Relaxed structures from a DFT study of an O vacancy near the interface of amorphous HfO2 on monolayer MoS2

They can include metastable forms and reference structures, such as a clean host or a free molecule. Learned potentials proposed many of the starting structures, and made any amorphous part.

A periodic cell (H8Hf46Mo16O95S32, charge +2), relaxed in HSE06+D3(BJ):
197
Lattice="12.6898 0 0 0 10.9897 0 0 0 19.6023" pbc="T T T"
S 1.42 1.538 1.537
S 4.567 1.543 1.548
S 7.732 1.539 1.514
S 10.939 1.546 1.536
S 6.151 4.274 1.542
S 9.352 4.26 1.532
S 12.529 4.262 1.531
S 1.425 7.016 1.517
S 7.732 7.007 1.521
S 10.935 7.001 1.486
S 3.014 9.79 1.526
S 6.153 9.797 1.548
S 9.354 9.806 1.484
S 12.544 9.785 1.482
S 2.997 4.276 1.57
S 4.564 7.042 1.561
Mo 9.333 0.625 3.04
Mo 9.337 6.108 3.037
Mo 12.521 6.107 3.046
Mo 1.42 8.855 3.038
Mo 7.755 8.858 3.027
Mo 10.947 8.853 2.996
Mo 2.991 0.619 3.083
Mo 6.161 0.626 3.076
Mo 12.518 0.605 3.055
Mo 1.409 3.358 3.094
Mo 4.583 3.362 3.094
Mo 7.752 3.367 3.058
Mo 10.935 3.367 3.08
Mo 2.996 6.113 3.087
Mo 6.16 6.112 3.071
Mo 4.582 8.868 3.082
S 10.917 7.037 4.545
S 9.36 9.749 4.52
S 1.385 1.512 4.604
S 4.578 1.528 4.628
S 7.755 1.537 4.596
S 10.907 1.51 4.599
S 3.002 4.282 4.636
S 6.18 4.286 4.611
S 9.336 4.292 4.599
S 12.512 4.298 4.611
S 1.403 7.035 4.597
S 4.588 7.035 4.62
S 7.762 7.04 4.581
S 12.519 9.744 4.551
S 2.983 9.768 4.607
S 6.19 9.773 4.605
H 9.056 10.117 6.682
H 11.326 7.391 6.862
H 9.041 3.334 7.141
O 2.483 1.954 7.22
O 12.057 2.536 7.348
O 12.155 7.463 7.344
O 11.867 10.617 7.285
H 6.293 5.356 7.426
O 9.138 10.777 7.374
Hf 10.724 1.164 7.592
O 1.587 4.702 7.6
O 6.708 6.221 7.56
O 3.635 6.568 7.603
O 5.323 3.824 7.801
O 4.286 9.742 7.83
O 8.98 2.757 7.916
O 1.883 9.712 7.96
Hf 3.587 4.688 8.242
Hf 3.068 0.445 8.316
O 5.149 1.026 8.276
Hf 1.047 2.792 8.319
O 11 4.948 8.341
Hf 12.635 9.235 8.389
Hf 0.09 5.765 8.528
O 7.542 8.954 8.466
Hf 3.234 8.161 8.607
Hf 6.554 2.52 8.665
Hf 5.954 10.169 8.85
O 1.285 7.442 9.05
Hf 7.172 7.039 9.227
O 7.488 0.621 9.295
O 1.025 1.054 9.297
O 9.052 6.341 9.406
O 10.671 8.784 9.384
Hf 9.083 10.027 9.41
O 10.45 0.677 9.5
O 2.963 3.16 9.561
O 7.5 4.229 9.59
Hf 9.607 4.326 9.581
O 5.275 8.034 9.566
O 0.568 4.194 9.882
O 3.653 5.512 10.14
O 3.132 0.134 10.336
O 12.176 6.485 10.411
O 0.422 9.631 10.357
O 5.943 2.456 10.552
O 11.086 3.102 10.608
O 3.038 8.232 10.741
O 8.418 8.49 10.829
O 5.77 10.502 10.791
Hf 10.169 7.282 10.854
O 6.464 6.131 11.033
Hf 0.893 7.852 11.137
Hf 1.148 0.446 11.179
O 8.542 2.545 11.177
O 10.246 5.281 11.345
Hf 4.601 6.912 11.273
Hf 10.286 1.49 11.405
Hf 2.884 3.966 11.394
O 8.879 10.852 11.364
Hf 7.084 0.988 11.456
Hf 6.823 4.087 11.548
Hf 12.173 4.614 11.575
O 1.461 5.415 11.948
Hf 4.021 10.13 11.851
O 1.703 2.28 12.058
O 11.612 8.189 12.064
O 12.039 0.665 12.295
O 4.835 4.174 12.255
O 5.172 8.525 12.491
O 2.063 10.179 12.486
Hf 8.249 9.229 12.767
O 9.256 7.333 12.933
O 8.178 4.614 13.038
O 1.497 7.837 13.027
O 4.53 0.517 13.103
O 6.821 2.361 13.112
O 3.735 6.466 13.115
O 7.122 10.808 13.209
O 12.261 3.611 13.372
O 9.82 1.563 13.458
O 2.712 4 13.661
O 12.203 6.146 13.707
O 9.906 9.752 13.664
Hf 11.069 7.876 13.912
Hf 1.777 6.037 13.972
Hf 1.231 2.603 14.065
Hf 11.223 0.237 14.195
O 5.997 5.879 14.166
Hf 8.494 2.959 14.282
Hf 4.998 7.668 14.331
O 7.149 8.219 14.341
Hf 4.597 4.418 14.369
Hf 8.022 6.224 14.365
Hf 1.605 9.393 14.361
Hf 5.895 0.837 14.469
O 12.252 9.447 14.492
O 1.647 0.517 14.586
O 3.543 9.063 14.895
O 4.787 2.479 15.105
O 9.977 6.27 15.13
Hf 11.546 4.853 15.221
O 12.415 1.771 15.311
O 0.899 4.569 15.367
O 3.441 5.814 15.439
O 1.342 7.497 15.394
O 10.185 3.287 15.481
O 7.801 4.466 15.515
O 7.58 1.703 15.62
O 5.776 10.262 15.735
O 2.244 2.604 16.095
O 9.334 8.861 16.139
O 10.828 0.182 16.2
O 5.263 7.759 16.341
O 11.88 6.599 16.525
O 7.79 6.833 16.451
Hf 1.436 0.733 16.582
O 5.238 4.451 16.602
Hf 7.14 8.845 16.595
O 1.422 9.714 16.655
Hf 3.998 9.464 16.871
Hf 11.148 2.168 16.957
Hf 4.238 2.534 17.066
Hf 9.998 7.176 17.111
O 3.387 0.496 17.162
O 11.834 4.089 17.211
Hf 0.772 7.735 17.217
Hf 1.18 3.952 17.301
Hf 7.152 5.04 17.329
Hf 3.752 5.979 17.417
O 7.916 10.551 17.508
Hf 7.64 1.591 17.619
O 3.001 7.913 17.73
Hf 9.918 10.147 17.654
O 1.578 5.898 17.772
O 0.346 1.916 17.853
O 11.378 8.663 17.889
O 5.715 1.658 17.974
O 3.172 3.994 18.044
O 9.751 1.274 18.148
O 7.82 3.454 18.206
O 9.148 5.645 18.187
O 5.659 9.234 18.186
O 8.699 8.353 18.409
O 5.605 6.064 18.491
H 9.536 4.92 18.681
H 5.914 9.952 18.773
H 5.76 6.886 18.966
H 8.46 8.035 19.284

A periodic cell (H8Hf46Mo16O95S32), relaxed in HSE06+D3(BJ):
197
Lattice="12.6898 0 0 0 10.9897 0 0 0 19.6023" pbc="T T T"
S 10.99 7.053 1.449
S 9.417 9.868 1.428
S 12.606 9.854 1.436
S 1.474 1.608 1.504
S 4.612 1.62 1.513
S 7.777 1.603 1.47
S 10.997 1.61 1.508
S 3.053 4.345 1.54
S 6.203 4.334 1.517
S 9.411 4.315 1.504
S 12.585 4.318 1.497
S 1.478 7.083 1.477
S 4.615 7.114 1.531
S 7.785 7.059 1.49
S 3.067 9.865 1.483
S 6.201 9.875 1.507
Mo 11.015 8.913 2.938
Mo 3.042 0.69 3.039
Mo 6.203 0.698 3.028
Mo 9.376 0.686 2.987
Mo 12.573 0.662 3.012
Mo 7.801 3.429 3.016
Mo 10.986 3.427 3.045
Mo 3.045 6.179 3.044
Mo 6.205 6.172 3.033
Mo 9.391 6.16 2.998
Mo 12.577 6.166 3
Mo 1.475 8.925 2.989
Mo 4.631 8.944 3.033
Mo 7.799 8.922 2.968
Mo 1.467 3.426 3.054
Mo 4.63 3.431 3.059
S 9.416 9.806 4.45
S 7.805 1.598 4.54
S 1.456 7.106 4.541
S 7.815 7.109 4.522
S 10.976 7.104 4.488
S 6.245 9.842 4.544
S 12.577 9.804 4.495
S 1.438 1.578 4.55
S 4.629 1.595 4.579
S 10.949 1.559 4.559
S 9.387 4.349 4.554
S 3.055 4.354 4.595
S 6.234 4.35 4.566
S 12.568 4.362 4.562
S 4.638 7.109 4.565
S 3.036 9.839 4.554
H 9.022 10.11 6.627
H 11.498 7.393 6.66
H 8.969 3.323 7.121
O 2.473 1.957 7.261
O 12.186 7.455 7.338
O 11.868 10.619 7.309
O 12.024 2.536 7.408
H 6.281 5.368 7.36
O 9.124 10.727 7.361
Hf 10.694 1.153 7.518
O 1.566 4.688 7.626
O 6.685 6.217 7.582
O 3.627 6.55 7.628
O 5.308 3.804 7.816
O 8.925 2.76 7.909
O 4.271 9.727 7.853
O 1.871 9.698 7.99
Hf 3.57 4.668 8.235
Hf 3.055 0.433 8.325
O 5.136 1.014 8.294
Hf 1.027 2.781 8.343
O 10.991 4.931 8.374
Hf 12.623 9.222 8.389
Hf 0.074 5.76 8.527
O 7.524 8.934 8.482
Hf 3.22 8.144 8.621
Hf 6.547 2.511 8.657
Hf 5.941 10.156 8.854
O 1.276 7.422 9.081
Hf 7.156 7.022 9.238
O 7.475 0.602 9.294
O 1.018 1.044 9.324
O 9.036 6.321 9.421
O 10.664 8.773 9.398
Hf 9.076 10.016 9.389
O 10.403 0.693 9.458
O 2.957 3.152 9.584
O 7.479 4.224 9.605
Hf 9.588 4.303 9.592
O 5.26 8.017 9.585
O 0.572 4.189 9.914
O 3.632 5.506 10.147
O 3.123 0.124 10.35
O 12.154 6.476 10.418
O 0.409 9.617 10.372
O 5.939 2.439 10.554
O 11.079 3.092 10.626
O 3.025 8.225 10.76
O 8.406 8.475 10.836
O 5.761 10.487 10.799
Hf 10.153 7.27 10.862
O 6.449 6.118 11.051
Hf 1.137 0.431 11.198
O 8.537 2.53 11.164
Hf 0.875 7.837 11.153
Hf 4.585 6.895 11.285
Hf 10.277 1.465 11.387
Hf 2.854 3.969 11.399
O 10.227 5.268 11.359
O 8.871 10.834 11.357
Hf 7.08 0.973 11.452
Hf 6.802 4.07 11.557
Hf 12.155 4.61 11.586
Hf 4.01 10.115 11.859
O 1.437 5.428 11.966
O 1.687 2.27 12.078
O 11.592 8.171 12.082
O 12.019 0.649 12.299
O 4.812 4.162 12.259
O 5.159 8.512 12.503
O 2.057 10.172 12.508
Hf 8.229 9.213 12.769
O 9.24 7.32 12.944
O 8.16 4.596 13.043
O 1.482 7.837 13.045
O 4.522 0.493 13.117
O 6.812 2.344 13.111
O 3.713 6.458 13.122
O 7.114 10.798 13.21
O 9.8 1.553 13.448
O 12.249 3.609 13.386
O 2.688 4.001 13.674
O 12.185 6.142 13.725
O 9.881 9.743 13.669
Hf 11.044 7.868 13.934
Hf 1.754 6.038 13.994
Hf 1.214 2.598 14.085
Hf 11.194 0.233 14.21
O 5.978 5.873 14.157
Hf 8.475 2.944 14.298
Hf 4.976 7.661 14.346
O 7.135 8.204 14.344
Hf 4.575 4.419 14.381
Hf 8.003 6.21 14.373
Hf 1.587 9.386 14.386
Hf 5.888 0.824 14.481
O 12.23 9.446 14.484
O 1.631 0.511 14.602
O 3.524 9.054 14.921
O 4.76 2.464 15.092
O 9.959 6.25 15.139
Hf 11.528 4.839 15.235
O 12.388 1.761 15.313
O 0.883 4.563 15.386
O 3.426 5.831 15.442
O 1.308 7.498 15.412
O 10.166 3.271 15.484
O 7.773 4.454 15.513
O 7.565 1.691 15.635
O 5.769 10.242 15.733
O 2.215 2.597 16.105
O 9.343 8.835 16.145
O 10.816 0.163 16.218
O 5.254 7.744 16.348
O 7.776 6.812 16.449
O 11.864 6.583 16.531
Hf 1.412 0.721 16.599
O 5.213 4.445 16.565
Hf 7.137 8.822 16.618
O 1.358 9.711 16.665
Hf 4.009 9.46 16.901
Hf 11.124 2.156 16.975
Hf 4.215 2.533 17.057
Hf 9.986 7.16 17.131
O 3.365 0.482 17.155
O 11.812 4.078 17.213
Hf 0.74 7.734 17.247
Hf 1.157 3.947 17.329
Hf 7.137 5.026 17.342
Hf 3.728 5.982 17.43
O 7.921 10.538 17.478
Hf 7.618 1.567 17.654
O 2.977 7.916 17.72
Hf 9.907 10.131 17.699
O 1.559 5.894 17.773
O 5.688 1.651 17.946
O 0.32 1.908 17.855
O 11.375 8.64 17.889
O 3.155 3.994 18.026
O 9.734 1.257 18.152
O 7.816 3.435 18.178
O 9.116 5.63 18.185
O 5.66 9.223 18.18
O 8.675 8.348 18.4
O 5.573 5.988 18.482
H 9.464 4.989 18.815
H 5.888 9.805 18.917
H 5.669 6.563 19.251
H 8.424 8.046 19.283

A periodic cell (H16Hf92Mo32O191S64, charge +2), relaxed in HSE06+D3(BJ):
395
Lattice="12.6898 10.9897 0 -12.6898 10.9897 0 0 0 19.6023" pbc="T T T"
S -3.393 4.206 1.542
S -0.219 4.209 1.547
S -5.008 6.96 1.529
S -1.808 6.952 1.505
S 1.367 6.962 1.535
S 7.682 6.968 1.525
S -9.736 9.736 1.538
S -0.205 9.731 1.505
S 2.955 9.733 1.542
S 9.285 9.743 1.531
S -3.39 9.756 1.511
S -5.009 12.475 1.529
S 7.683 12.469 1.533
S -3.394 15.201 1.548
S -0.219 15.2 1.545
S 6.1 15.206 1.546
S -1.812 17.943 1.507
S 1.365 17.954 1.528
S -0.21 20.721 1.504
S 1.359 1.478 1.554
S 2.936 4.217 1.579
S 4.505 6.987 1.575
S -6.591 9.741 1.558
S 6.098 9.735 1.562
S -8.181 12.476 1.559
S -1.806 12.482 1.557
S 1.361 12.471 1.553
S 4.514 12.473 1.557
S 10.88 12.477 1.558
S -6.595 15.212 1.551
S 2.937 15.209 1.575
S 4.508 17.976 1.563
Mo -3.408 6.055 3.05
Mo -4.992 8.806 3.044
Mo -1.8 8.8 3.021
Mo -1.799 19.786 3.026
Mo -0.228 0.548 3.078
Mo -1.812 3.315 3.095
Mo 1.351 3.301 3.108
Mo -6.584 6.058 3.074
Mo -0.226 6.053 3.065
Mo 2.938 6.055 3.099
Mo 6.108 6.059 3.08
Mo -8.164 8.812 3.089
Mo 1.363 8.8 3.058
Mo 4.524 8.813 3.098
Mo 7.691 8.799 3.058
Mo -0.228 11.542 3.076
Mo -9.756 11.553 3.098
Mo -6.585 11.56 3.087
Mo -3.412 11.563 3.064
Mo 2.934 11.554 3.096
Mo 6.105 11.558 3.09
Mo 9.273 11.559 3.068
Mo -8.165 14.298 3.104
Mo -4.996 14.304 3.071
Mo -1.811 14.306 3.095
Mo 1.353 14.294 3.106
Mo 4.527 14.298 3.098
Mo 7.696 14.301 3.07
Mo -3.411 17.047 3.054
Mo -0.225 17.043 3.061
Mo 2.94 17.048 3.092
Mo 1.362 19.79 3.054
S -3.391 9.697 4.546
S 9.299 9.69 4.549
S 1.334 1.456 4.625
S -3.412 4.24 4.611
S -0.233 4.243 4.627
S 2.946 4.225 4.646
S -4.986 6.984 4.59
S -1.831 6.979 4.566
S 1.35 6.978 4.615
S 4.532 6.976 4.63
S 7.703 6.979 4.601
S -9.759 9.71 4.62
S -6.561 9.718 4.617
S -0.226 9.691 4.573
S 2.928 9.715 4.624
S 6.125 9.72 4.627
S 1.333 12.449 4.621
S -8.166 12.464 4.639
S -4.996 12.476 4.612
S -1.836 12.455 4.619
S 4.523 12.467 4.636
S 7.693 12.476 4.616
S 10.853 12.452 4.616
S -6.568 15.223 4.621
S -3.412 15.229 4.613
S -0.231 15.235 4.625
S 2.949 15.219 4.641
S 6.122 15.224 4.615
S -1.827 17.966 4.569
S 1.352 17.968 4.609
S 4.534 17.967 4.623
S -0.222 20.678 4.574
H 9.043 10.123 6.657
H -3.632 10.151 6.703
H -1.399 7.414 6.909
H -1.384 18.436 6.9
H -3.663 3.396 7.121
O -10.188 13.016 7.236
O 2.463 12.991 7.208
H -3.655 14.37 7.161
O -0.624 2.568 7.334
O -0.546 7.501 7.343
O -0.826 10.667 7.278
O 11.889 10.655 7.265
O 9.148 10.788 7.342
O -0.641 13.569 7.349
O -3.554 10.819 7.389
H 6.283 16.416 7.412
O -0.539 18.509 7.352
O -5.996 6.295 7.537
Hf 10.727 12.182 7.531
H -6.386 16.384 7.471
O 1.595 4.749 7.617
O 6.74 6.252 7.588
O 3.643 6.595 7.641
Hf -1.972 12.198 7.612
O 1.581 15.749 7.602
O 3.618 17.62 7.614
O -8.396 9.798 7.84
O 4.288 9.786 7.815
O -7.355 14.854 7.836
O 5.309 14.87 7.774
O 1.884 9.765 7.947
O -3.712 13.789 7.933
O 8.958 13.799 7.888
O -10.797 9.772 7.967
O 5.147 12.069 8.237
Hf 3.583 15.736 8.248
Hf 1.041 2.841 8.332
Hf 3.592 4.709 8.288
O -1.694 5.003 8.334
Hf -9.608 11.497 8.333
Hf 3.071 11.487 8.302
O -7.524 12.065 8.298
Hf 1.04 13.839 8.322
O -1.684 15.989 8.341
Hf -0.056 9.278 8.373
Hf -0.042 20.278 8.408
O -5.143 8.991 8.489
O 7.551 8.986 8.464
Hf 0.092 16.815 8.546
Hf 0.091 5.805 8.55
Hf -9.459 8.224 8.627
Hf 3.24 8.208 8.607
Hf 6.563 13.575 8.629
Hf -6.116 13.552 8.701
Hf 5.964 10.222 8.819
Hf -6.731 10.206 8.876
O 1.286 7.502 9.043
O 1.275 18.499 9.062
Hf -5.519 7.058 9.232
O 7.482 11.658 9.23
O 1.052 1.1 9.299
Hf 7.2 7.079 9.257
O -5.193 11.652 9.319
O 1.018 12.104 9.298
O -3.626 6.404 9.405
O -2.011 8.83 9.38
Hf -3.604 10.066 9.434
Hf 9.098 10.057 9.382
O 10.456 11.696 9.428
O -3.606 17.39 9.439
O -1.998 19.821 9.405
O -2.234 11.71 9.517
O 7.471 15.335 9.543
O 2.958 3.193 9.599
Hf -3.09 4.375 9.581
O -7.412 8.082 9.567
O 5.288 8.076 9.567
O 2.956 14.202 9.552
O -5.169 15.271 9.617
Hf -3.066 15.383 9.602
O 0.544 4.238 9.872
O 0.559 15.239 9.886
O 3.665 16.546 10.143
O 3.702 5.519 10.18
O 0.414 9.697 10.333
O -9.526 11.156 10.341
O 3.128 11.168 10.317
O -0.482 6.534 10.439
O -0.511 17.526 10.429
O 0.436 20.682 10.369
O 5.939 13.507 10.499
O -1.594 3.17 10.57
O -6.735 13.496 10.583
O -1.602 14.147 10.629
O 3.048 8.269 10.732
O -4.252 8.538 10.848
O 8.434 8.525 10.836
O -6.903 10.538 10.815
O 5.766 10.567 10.752
O 3.041 19.274 10.753
Hf -2.505 7.324 10.864
Hf -2.483 18.333 10.924
O -6.227 6.193 11.047
O 8.546 13.611 11.022
O 6.487 6.183 11.06
Hf 0.895 7.937 11.13
Hf -11.524 11.497 11.194
Hf 1.151 11.487 11.174
O -4.144 13.576 11.2
Hf 0.871 18.908 11.176
O -2.43 5.327 11.338
Hf 4.619 6.957 11.275
O 8.87 10.91 11.296
Hf 10.302 12.535 11.314
Hf 4.598 17.96 11.285
O -3.802 10.899 11.385
Hf 7.103 12.041 11.396
Hf -2.399 12.529 11.423
Hf 2.902 15.001 11.399
O -2.434 16.323 11.376
Hf 2.959 3.963 11.466
Hf -5.605 12.016 11.494
Hf 6.825 15.126 11.524
Hf -0.496 4.646 11.607
Hf -5.835 15.123 11.587
Hf -0.504 15.662 11.601
Hf 4.033 10.177 11.828
Hf -8.662 10.183 11.883
O 1.509 5.37 11.969
O 1.477 16.444 11.95
O 1.791 2.288 12.11
O -1.068 8.261 12.062
O 1.722 13.305 12.05
O -1.055 19.224 12.123
O -0.646 0.76 12.2
O 4.847 15.205 12.245
O -0.642 11.69 12.3
O -7.794 15.202 12.317
O 2.055 10.179 12.448
O -7.506 8.572 12.492
O 5.201 8.584 12.486
O -10.615 10.256 12.512
Hf 8.267 9.291 12.746
Hf -4.421 9.268 12.788
O -3.406 7.372 12.931
O -4.507 4.659 13.005
O 1.49 7.84 13.015
O 6.842 13.4 13.021
O -3.417 18.381 12.989
O 1.526 18.886 13.035
O 3.761 6.526 13.118
O 7.116 10.858 13.143
O -8.106 11.588 13.086
O 4.502 11.567 13.065
O -5.84 13.394 13.146
O -4.488 15.649 13.074
O 3.749 17.496 13.125
O -5.541 10.848 13.243
O 9.809 12.666 13.295
O -0.385 3.592 13.366
O -0.408 14.616 13.372
O 9.957 9.83 13.516
O -2.854 12.591 13.472
O -0.496 6.142 13.643
O 2.738 15.017 13.643
O 2.783 4.018 13.711
O -2.763 9.781 13.686
O -0.476 17.17 13.7
Hf -1.586 7.881 13.912
Hf 1.8 6.04 13.971
Hf 1.788 17.08 13.977
Hf -1.64 18.958 14.048
Hf 1.297 2.601 14.137
Hf 11.19 11.349 14.135
Hf 1.269 13.618 14.066
O -6.683 5.911 14.163
O 6.033 5.953 14.197
Hf -1.454 11.254 14.203
Hf -7.668 7.711 14.337
Hf 5.016 7.726 14.323
O -5.534 8.252 14.336
Hf 1.61 9.409 14.337
Hf -4.175 13.994 14.318
Hf 8.536 13.992 14.253
Hf 4.65 4.464 14.449
Hf -4.658 6.26 14.353
O 7.192 8.306 14.378
Hf 5.904 11.871 14.412
Hf 4.613 15.44 14.371
Hf -4.623 17.273 14.405
Hf 1.618 20.447 14.398
O -0.424 9.47 14.506
Hf -6.777 11.87 14.502
O -0.427 20.58 14.535
O 1.667 11.524 14.562
O -10.998 11.532 14.682
O -9.106 9.109 14.851
O 3.537 9.083 14.872
O -2.706 6.303 15.118
O 4.794 13.493 15.083
O -2.679 17.177 15.146
Hf -1.151 4.832 15.2
O -7.882 13.497 15.17
Hf -1.096 15.827 15.184
O -0.254 1.769 15.34
O 0.906 4.604 15.331
O -0.242 12.78 15.319
O 0.95 15.548 15.349
O -2.496 3.317 15.42
O 1.357 7.52 15.379
O 1.361 18.526 15.38
O -4.868 4.517 15.482
O 3.453 5.864 15.451
O 7.528 12.769 15.518
O -2.487 14.27 15.51
O -4.872 15.508 15.546
O 3.455 16.808 15.453
O 5.737 10.292 15.649
O -5.094 12.733 15.646
O -6.92 10.308 15.751
O 10.195 11.541 15.809
O 9.938 8.719 15.883
O 2.232 2.618 16.11
O 2.292 13.594 16.08
O -3.386 8.91 16.155
O -1.851 11.195 16.208
O 5.264 7.811 16.349
O -4.895 6.866 16.45
O -7.428 7.791 16.35
O -0.808 6.669 16.483
O 7.858 6.941 16.476
Hf 7.116 8.905 16.546
O -0.689 17.504 16.464
Hf -5.586 8.881 16.635
O 1.468 9.736 16.64
Hf 1.463 11.746 16.567
O 5.28 15.445 16.597
O -7.419 15.53 16.607
O -11.033 9.676 16.651
Hf -11.406 11.716 16.717
Hf 3.98 9.498 16.845
Hf -8.775 9.503 16.863
Hf -1.459 2.101 17.024
Hf -1.516 13.17 16.974
Hf -2.699 7.208 17.091
Hf -8.512 13.49 17.104
Hf 4.317 13.502 17.064
Hf -2.496 18.128 17.127
O -0.879 4.121 17.15
Hf 0.777 7.761 17.201
O 8.099 10.523 17.155
O 3.409 11.512 17.181
O -0.805 15.067 17.217
Hf 0.848 18.714 17.247
Hf 1.196 4.016 17.293
Hf -5.492 5.036 17.307
O -9.347 11.531 17.28
Hf 1.229 14.938 17.287
Hf 3.782 6.021 17.43
Hf 10.282 10.203 17.357
O 12.085 11.132 17.403
Hf -5.504 16.105 17.35
Hf 3.798 16.957 17.428
Hf 7.772 12.532 17.486
O -4.792 10.592 17.555
Hf -5.052 12.631 17.643
Hf -2.787 10.175 17.654
O 1.588 5.983 17.811
O 3.037 7.965 17.75
O 1.64 16.855 17.794
O 3.05 18.869 17.777
O -1.334 8.698 17.903
O 5.825 12.581 17.912
O 0.386 12.896 17.86
O -1.044 19.469 17.912
O 0.522 2.241 17.994
O 3.203 4.06 18.033
O -6.971 12.685 17.999
O 3.232 14.946 18.047
O 5.702 9.409 18.131
O 7.879 14.411 18.107
O -3.51 5.663 18.186
O -7.083 9.308 18.192
O -2.932 12.297 18.16
O 9.763 12.255 18.18
O -4.884 14.5 18.233
O -3.524 16.682 18.225
O 9.013 8.535 18.271
O -4.014 8.364 18.417
O 5.637 6.125 18.512
O 5.656 17.043 18.499
H -3.071 4.895 18.558
H 5.904 10.238 18.578
H -6.836 10.076 18.714
H -3.188 15.937 18.727
H -6.88 6.871 18.981
H 5.794 6.904 19.05
H 8.882 8.388 19.209
H -4.233 8.03 19.29
